Calculations on Ga$_2$NP (P$\bar{6}$m2) (with the lattice vectors of Al$_2$NP) with SCAN (remark: doubtful) yield a density of states within about 0.2 eV of the Fermi level of 0.033 states/eV per atom.